DFT results

## conversion of one adsorbed N₂H₄ to 2 adsorbed NH₂ species on the ruthenium (0001) surface precovered by NH at an areal density of 9.8 per nm², 1.02 nm² surface supercell
rev-vdW-DF2 results
remark: this method missed its lab check on clean surfaces' barriers; the layer rearranges into a higher form than its reference, and a lower one may exist; the barrier may be too high, as the path starts above the reactants' lowest state
activation energy (Ea) relative to the adsorbed reactant state: 0.53 eV
ETS − E(separately adsorbed products): 1.60 eV

## Mo(OH)* → Mo* + OH* on the Mo(321) surface
RPBE//rev-vdW-DF2 results
activation energy (Ea) relative to the adsorbed reactant state: 0.42 eV